Computed values

Q: What does HSE06 ΔSCF on r²SCAN+rVV10 geometries give for a surface Zr atom (bonded to 6 O, and to F of the adsorbate; 1.6 Å below the adsorbate-free surface's top heavy atom; one of 3 alike) beside reacted NF3 (split into NO (with O from the slab, with no bond to the surface) and 3 × F (on Zr)) on clean monoclinic ZrO2(-111) slab (coverage 0.75 per nm²) (remark: its lab check passed, but had no case like this; other products may be lower; less sure for a transition metal in a compound)?
A: The Zr 3d5/2 core-level shift with respect to the substrate line is 0.24 eV.